Calculated properties

Q: What does RPBE//rev-vdW-DF2 give for SiH₂F_ad → SiHF_ad + H_ad on PtSi (011) (Si-terminated, axes b < a < c)?
A: The Ea from the adsorbed reactant is 0.65 eV.

Task: estimate the r²SCAN with HSE06 band edges result for the Mn_Si defect in sinoite (Si₂ON₂) (atoms exchanged with reservoirs of the pure elements) (remark: not checked against measurements).
Answer: defect formation enthalpy with the Fermi energy at midgap 3.52 eV and defect charge state q (EF at midgap) -1 e

Q: What does r²SCAN+rVV10 give for the reaction HfCp2Me2 → C12H15Hf* + H* (by C-H scission; HfCp2Me2 = bis(cyclopentadienyl)dimethylhafnium) on bare Ru(0001) (1.01 nm² cell) (remark: not checked against measurements)?
A: The E(adsorbed products) − E(separated reactants) is -2.28 eV.

Task: estimate the DD-PBE0 result for self-trapped holes (a peroxide at charge +2) in amorphous In-Ga oxide (In:Ga = 1:2) (on atoms within a few Å of an O site at the top of the valence band, originally bonded to Ga at 1.87 Å, In at 2.02 Å, In at 2.05 Å) (remark: a learned potential made the glass; not checked against measurements, and a related check on crystals missed; one site in one model).
Answer: E_CBM - E(2+/0) 1.95 eV and E(2+/0) - E_VBM 1.85 eV

Task: estimate the r²SCAN molecular dynamics result for one impact of a neutral 25 eV Cl atom on bare monoclinic HfO2(-111) (incident along the normal, aimed at a point 0.1 Å from the highest Hf atom, on a line that passes 1.69 Å from O at the top and 0.10 Å from Hf 0.9 Å below the top, slab at 0 K, depths below the host's highest atom, negative above it) (remark: one trajectory, not a mean).
Answer: distance of the incident particle from the nearest target atom 0.8 fs into the simulation 3.90 angstrom, distance of the incident particle from the nearest target atom 6.2 fs into the simulation 3.34 angstrom, distance of the incident particle from the nearest target atom 11.5 fs into the simulation 2.81 angstrom, distance of the incident particle from the nearest target atom 16.8 fs into the simulation 2.33 angstrom, distance of the incident particle from the nearest target atom 22.3 fs into the simulation 1.89 angstrom and distance of the incident particle from the nearest target atom 28.5 fs into the simulation 1.51 angstrom

Q: What does r²SCAN+rVV10//rev-vdW-DF2 give for the reaction MoH2(Cp)* → MoH2* + (Cp)* on Si-terminated Mo3Si(110) (remark: this method puts whole depositions too far uphill)?
A: The reaction energy relative to isolated adsorbed species, without coadsorbate interactions is 1.83 eV.

Task: estimate the transition-state theory on r²SCAN+rVV10 result for the reaction Al-O + H2O → Al-OH + H-O of one molecule with one Al-O bond in Al₂O₃ glass (one bond chosen as representative, 1.79 Å long, coordination 4 O at the attacked Al and 3 Al at the leaving O, angles to the bond at that O 125° and 134°) (remark: not checked against measurements; a learned potential made the glass; other bonds change too; may be several orders of magnitude too high; the search is unsure in glasses with a metal; the attacked bond doesn't fully break; no tunnelling or back reaction).
Answer: base-10 logarithm of the per-bond reaction rate in s⁻¹ under equilibrium with the gas phase (p = 1 bar, T = 25 °C) -33.7

Task: estimate the r²SCAN+rVV10 result for a gain peak (mostly the scissor of CH2 bonded to C and Si) in the infrared difference spectrum (after less before, reacting groups only, field normal to the surface, 20 cm-1 line width) of the step Si-H* + Si(nPr)(OMe)3 → Si-Si(nPr)(OMe)2* + MeOH on Si(100)-(2×1), with one H on each dimer atom (1.2 nm² cell) (remark: not checked against measurements; this method's intensities are noisy on Si and Ge, and weak ones by twofold or more; the product may have lower forms).
Answer: gain in integrated IR intensity per cell, taken as that of one line of matching height 3.0 km/mol

Q: What does r²SCAN give for a Si dangling bond (backed by three Si) near the interface of Si2N2O on Si(001) (1.0 Å into the Si from interface 2, total charge 0, reaction: Si-H → bare Si + H on a nearby anion) (remark: one path at one site in one model; only H's modes are counted; the same calculation in HSE06 missed its lab check)?
A: The zero-point energy correction to the forward activation energy, with hydrogen is 0.047 eV, the zero-point energy correction to the forward activation energy, with deuterium is 0.033 eV, the zero-point energy correction to the reverse barrier for hydrogen is -0.063 eV, the ΔE_ZPE,rev (D) is -0.045 eV, the ZPE correction to the reaction energy (H) is 0.110 eV and the ZPE correction to the reaction energy (D) is 0.078 eV.

Q: What does optB88-vdW//rev-vdW-DF2 give for the abstraction of one CH₃CH(CH₂)CH₃ ligand from Al(CH₃CH(CH₂)CH₃)3Cl* by ScCl₂* to yield Al(CH₃CH(CH₂)CH₃)2Cl* and Sc(CH₃CH(CH₂)CH₃)Cl₂* on Al/Sc-terminated Al₃Sc(111) (remark: the same calculation in rev-vdW-DF2 missed its lab check; the saddle is only one stage's, and another may be higher; DFT didn't follow the whole path)?
A: The activation energy relative to the separately adsorbed reactants is 0.38 eV.

Q: What does RPBE//r²SCAN+rVV10 give for the etch step *Cu + *I → CuI(g) (the Cu is an adatom, and takes I from the terrace) on Cu(100) with a terrace I density of 1.0 per nm² (simulation cell with a 1.01 nm² cross-section parallel to the surface) (remark: not checked against measurements; a higher saddle may lie on the way)?
A: The activation energy is 0.12 eV, the barrier for the reverse step, starting from the adsorbed products is 0.05 eV and the overall activation energy with desorption included, taken as the largest climb from any state to a later one is 2.08 eV.

Task: estimate the HSE06 on r²SCAN geometries result for an In atom (bonded to 6 O; 3.62 Å from the defect) at an O vacancy holding one H (charge +1; as H on metal; the missing O was bonded to 3 In and 1 Ga; nearest metals Ga at 1.8 Å, In at 2.3 Å, In at 2.4 Å, In at 2.8 Å and In at 3.7 Å) in amorphous indium gallium oxide with an atomic In:Ga ratio of 3:1 (remark: such values missed their lab check, which had only other elements; a learned potential made the glass).
Answer: ¹¹⁵In NMR quadrupolar coupling parameter C_Q 312 MHz

Task: estimate the r²SCAN-D4//ωB97X-D3(BJ) result for the gas-phase dissociative electron attachment e⁻ + ZrCp2Me → ZrCp2 + CH3⁻ (remark: not checked against measurements).
Answer: 0 K thermochemical threshold energy 2.81 eV

Task: estimate the r²SCAN ΔSCF on r²SCAN+rVV10 geometries result for an O atom (in C4H10O3P; bonded to H and P) of reacted BuPO3H2 (split into C4H10O3P (on Si) and H (on O)) on dried amorphous SiO2, with strained, exposed Si and 1.4 free OH per nm² (coverage 0.69 per nm²) (remark: not checked against measurements; one small patch, and a learned potential made the glass; the surface is metastable, as it has a lower form; other products may be lower).
Answer: core-level O 1s binding-energy shift (relative to O bonded to H and P in gaseous BuPO3H2) 0.32 eV, initial-state part of the O 1s shift (relative to O bonded to H and P in gaseous BuPO3H2) 0.96 eV and final-state (screening) part of the O 1s shift (relative to O bonded to H and P in gaseous BuPO3H2) -0.64 eV

Q: What does r²SCAN-D4/SMD//B3LYP-D4 give for the wet-etch step in which HF in water breaks the Ga-P bond of the GaP cluster model Ga(OH)₂(H₂O)-PH₂ (no further explicit waters, etchant at 1 mol/L, a path on which the metal first binds the new group) (remark: this method missed its lab check; includes the metal's uptake of water; the metal may hold too few waters)?
A: The ΔGPC relative to isolated reactants (T = 25 °C) is -41.3 kJ/mol.

Task: estimate the transition-state theory on optB88-vdW//r²SCAN+rVV10 result for the reaction HfCp(NMe2)3 → C11H22HfN3* + H* (by C-H scission; HfCp(NMe2)3 = (cyclopentadienyl)tris(dimethylamido)hafnium) at a full inhibitor layer of benzotriazole (bound by benzotriazole → C6H5N3*; 2.0 per nm²), less one molecule per cell, on bare tungsten(110) (supercell area 1.48 nm², p_gas = 10 Pa) (remark: not checked against measurements; with estimated vibrations).
Answer: Arrhenius activation energy at 250 °C, relative to the adsorbed state 0.94 eV, log10[k(250 °C)/s⁻¹] for the adsorbed precursor state reacting 4.0, log10(k_rev/s⁻¹) at 250 °C 2.1 and log10 of the reaction probability per surface collision at 250 °C -0.3

Q: What does rev-vdW-DF2 give for CH3I adsorbed on Co/Si-terminated CoSi2(110)?
A: The closest I(ads)–Co(surf) contact is 2.61 angstrom, the adsorbate C–H bond length is 1.09 angstrom and the adsorbate C–I bond length is 2.17 angstrom.

Q: What does LC-ωPBE-D3(BJ)/SMD//B3LYP-D4 with no outer waters give for the reaction [Ni(H₂O)₆]²⁺ + C₂H₃N₃ ⇌ [Ni(C₂H₃N₃)(H₂O)₅]²⁺ + H₂O in aqueous solution (ligand, in any protonation state: 1,2,4-triazole) (remark: the same calculation in ωB97M-V/SMD missed its lab check; the method's mean absolute error on like measurements is 8.8 log units)?
A: The log10 K_assoc at T = 25 °C is 3.0.

Q: What does transition-state theory on rev-vdW-DF2//r²SCAN+rVV10 give for RuO4 adsorbed on a full inhibitor layer of 1,2,4-triazole (bound by triazole + NH2* → C2H2N3* + NH3; 3.4 per nm²), less one molecule per cell, on a-Si₃N₄ with 4.3 NH₂/nm² and 4.3 NH/nm² (cell footprint 1.16 nm²) (remark: not checked against measurements; one patch of a glass that a learned potential made; the slab has a lower form; with estimated vibrations)?
A: The Arrhenius E_des for intact molecular desorption at 250 °C is 0.41 eV, the log10 of the first-order rate constant for molecular desorption in s⁻¹ at 150 °C is 10.6, the log10 of the first-order rate constant for molecular desorption in s⁻¹ at 250 °C is 11.5 and the log10 of the first-order rate constant for molecular desorption in s⁻¹ at 350 °C is 12.1.

Task: estimate the harmonic transition-state theory on rev-vdW-DF2 result for dissociation of adsorbed SiHCl into SiH* and Cl* on Si-terminated C54 TiSi₂(111) (remark: this method missed its lab check on barriers; no saddle, as the path falls straight to the products).
Answer: 200 °C forward rate constant, log10(k/s⁻¹) 6.9, 300 °C forward rate constant, log10(k/s⁻¹) 7.8, 400 °C forward rate constant, log10(k/s⁻¹) 8.4 and log10 kb (s⁻¹ per site, unit coverages) at 300 °C 9.2

Task: estimate the HSE06 ΔSCF result for an O atom (bonded to 3 Al at 1.77 to 2.04 Å and 1 Zr at 2.76 Å; 2.4 Å from the defect's centre; 1.6 Å into the amorphous Al2O3 from the interface) at an O vacancy (charge +2; 0.3 Å into the amorphous Al2O3 from the interface) in a stack of amorphous Al₂O₃ capped with amorphous ZrO₂ (remark: atoms' shifts narrowly missed their lab check; one small model of the interface; includes a wider rearrangement of the stack; atoms move off their sites; the defect has rebonded away from its first site; not converged with the cell's size).
Answer: O 1s binding energy shift with respect to the same atom without the defect 0.34 eV

Task: estimate the r²SCAN result for a regular Al-O bond near the interface of Al2O3 on Ge(001) (0.9 Å into the amorphous Al2O3 from interface 1, the upper (001) face of Ge against Al2O3, total charge 0, reaction: Al-O + H2 → Al-H + H-O) (remark: one path at one site in one model; the end is hardly a minimum; not checked against measurements).
Answer: energy of the final state with respect to the neutral site plus free H₂ 2.31 eV

Task: estimate the harmonic transition-state theory on optB88-vdW//rev-vdW-DF2 result for the surface reaction Rh(CH₂CHCHCH₂)_ads → Rh(CH₂CHCHCH)_ads + H_ads on single-crystal Rh(111) (remark: the same calculation in rev-vdW-DF2 missed its lab check on barriers).
Answer: 200 °C forward rate constant, log10(k/s⁻¹) 7.9, 300 °C forward rate constant, log10(k/s⁻¹) 8.7, 400 °C forward rate constant, log10(k/s⁻¹) 9.3 and log10 kb (s⁻¹ per site, unit coverages) at 300 °C 7.3

Q: What does ωB97M-V/SMD//B3LYP-D4 give for aqueous HO₂⁻ oxidation of the Ge–Si bond in SiGe below its native oxide (modeled by the cluster Ge(OSiH₃)₃-SiH₃) (3 extra explicit H2O, [etchant] = 1 M, multistep oxidation pathway) (remark: this method missed its lab check; in ωB97M-V/SMD it lies below a neighboring minimum, so is no barrier from that side)?
A: The ΔG‡ for Ge-Si bond cleavage via TS3 measured from the separated reactants at 25 °C is -12.1 kJ/mol.

Task: estimate the r²SCAN result for a Zn atom (neighbours O at 1.90, 2.04 and 2.20 Å; nearest metal Zn at 2.71 Å; 1.8 Å from the defect) with the most spin in its sphere at an O vacancy (charge +1; the missing O was bonded to 4 Zn; nearest metals Zn at 1.8 Å, Zn at 2.1 Å, Zn at 2.3 Å, Zn at 2.6 Å and Zn at 3.6 Å) in amorphous indium zinc oxide with an atomic In:Zn ratio of 1:5 (remark: not checked against measurements; a learned potential made the glass; it may ionize in a larger cell; the isotropic part lacks core polarization; this form is never the stable one in HSE06).
Answer: isotropic HFCC of ⁶⁷Zn 263 MHz, ⁶⁷Zn hyperfine tensor eigenvalue closest to zero 255 MHz, intermediate-magnitude principal component of the zinc-67 hyperfine interaction 256 MHz and largest-magnitude principal value of the ⁶⁷Zn hyperfine tensor 278 MHz

Q: What does HSE06 on r²SCAN geometries give for an O atom (bonded to 1 Ga and 2 Zn; 1.70 Å from the defect) at an O vacancy holding two H (charge +2; as one H on metal and a hydroxyl; the missing O was bonded to 1 In and 3 Zn; nearest metals Zn at 2.0 Å, Zn at 2.0 Å, In at 2.1 Å, Zn at 2.4 Å and Zn at 3.6 Å) in amorphous indium gallium zinc oxide with an atomic ratio of In:Ga:Zn = 1:1:2 (remark: such values missed their lab check; a learned potential made the glass)?
A: The C_Q(¹⁷O) is -4.96 MHz.

Q: What does r²SCAN with half a core hole give for an O atom (neighbours Zn at 1.92 Å (which has 4 O), Zn at 1.96 Å (4 O), In at 2.27 Å (5 O), In at 2.27 Å (6 O); 2.49 Å from the defect) at an O vacancy (charge +2; the missing O was bonded to 2 In and 1 Zn; nearest metals In at 2.2 Å, Zn at 2.5 Å, Ga at 2.9 Å, In at 3.4 Å and Zn at 3.5 Å) in melt-quenched amorphous InGaZnO₄ (quench rate 3 K/ps) (broadening width 1 eV, energies corrected to reproduce the experimental peak in ZnO) (remark: such values missed their lab check; a learned potential made the glass)?
A: The oxygen K-edge photoabsorption onset (defined by σ reaching 0.25 Mb) is 531.35 eV, the O K-edge XAS centroid (528–548 eV) is 538.70 eV, the O K-edge XAS peak position (1st of 4 peaks) is 532.7 eV, the O K-edge XAS peak position (peak 2 of 4) is 535.0 eV, the O K-edge XAS peak energy E_peak (3rd of 4) is 538.8 eV and the O K-edge NEXAFS peak position (4th of 4) is 542.3 eV.

Q: What does ωB97M-V//ωB97X-D3(BJ) give for the gas-phase dissociation FeCpH⁻ → FeH⁻ + Cp (remark: not checked against measurements)?
A: The 0 K dissociation energy is 3.68 eV.

Q: What does CCSD(T)//ωB97X-D3(BJ) give for the dissociation of CuF(NH₂) into Cu(NH₂) and F in the gas phase (remark: not checked against measurements)?
A: The ΔE_diss(0 K) is 4.16 eV.

Q: What does PBEsol ΔSCF on r²SCAN+rVV10 geometries give for a Zr atom (in C6H18N3Zr; bonded to 3 N, and to 3 O of the surface) of reacted Zr(NMe2)4 (split into C6H18N3Zr (on O and Zr) and C2H6N (on Zr)) on clean m-ZrO₂(-111) (adsorption density 0.75 nm⁻²) (remark: its lab check passed, but had no case like this; other products may be lower; less sure for a transition metal in a compound)?
A: The EB(Zr 3d5/2) − EB(substrate Zr 3d5/2) is -0.56 eV.

Q: What does HSE06 on r²SCAN geometries give for C2/m β-Ga₂O₃ with 8.33% Ta-for-Ga substitution (3.2×10²¹ dopants per cm³) (r2SCAN cell dimensions of the dopant-free crystal, periodic neutral dopants on 6-coordinate sites with O ligands, spin-orbit effects excluded) (remark: not checked against measurements; dopant states pin the Fermi level, so the carrier count is an estimate)?
A: The mean energy of the lowest majority-spin Ta d level in the conduction band (above the valence band edge) is 5.78 eV, the bottom of the lowest majority-spin Ta d level in the conduction band (above the valence band edge) is 5.56 eV, the top of the lowest majority-spin Ta d level in the conduction band (above the valence band edge) is 5.90 eV, the electron occupancy of the lowest spin-up (majority) Ta d level in the conduction band is 33 % and the share on Ta of the lowest majority-spin Ta d level in the conduction band is 74 %.

Task: estimate the r²SCAN result for the P_O defect in bixbyite In₂O₃ in Ia-3 (charge state +1, C1 symmetry).
Answer: P-O bond distance at the defect site 1.696 angstrom and net spin magnetic moment 0 Bohr magnetons